In2Al5AsSb6 (Cm) by GGA-PBEsol → mean distance from Sb to its 4 nearest neighbours 2.708 Å